Computed values

monoclinic Mg₅CaSe₆ (Cm)
functional: HSE
remark: doubtful: it includes the strain energy of another functional's geometry
mixing enthalpy with respect to F4̄3m MgSe and F4̄3m CaSe: 14.24 meV atom⁻¹

Ca2MgSe3 (Cc)
functional: r2SCAN+rVV10
remark: doubtful: it includes the strain energy of another functional's geometry
mixing enthalpy with respect to F4̄3m MgSe and F4̄3m CaSe: 17.04 meV atom⁻¹

monoclinic MgCa₅Se₆ (Cm)
functional: r2SCANh
remark: doubtful: it includes the strain energy of another functional's geometry
mixing enthalpy with respect to F4̄3m MgSe and F4̄3m CaSe: 14.09 meV atom⁻¹

CaMgSe2 (P-4m2)
functional: MS2
remark: doubtful: it includes the strain energy of another functional's geometry
mixing enthalpy with respect to F4̄3m MgSe and F4̄3m CaSe: 35.69 meV atom⁻¹